Computed values

Within r²SCAN+rVV10, Rb2SbBr5 in I4mm is found to have a mass density of 3.94 g/cc, a decomposition energy (negative if stable) of 24 meV per atom and a crystal binding energy relative to isolated atoms of 2.82 eV/atom.